Computed values

a Ge vacancy near the interface of SiO2 on relaxed Si0.25Ge0.75(001), 6.1 Å into the Si0.25Ge0.75 from interface 2, at a site bonded to 3 Ge + 1 Si by HSE06 (remark: one site in one model) -> total spin magnetic moment (q = -1) 1 μB, minimum cross-vacancy Si-Ge distance, q = -1 2.86 Å, largest Hirshfeld-projected spin on any one atom, an Ge atom, charge state -1 0.39 μB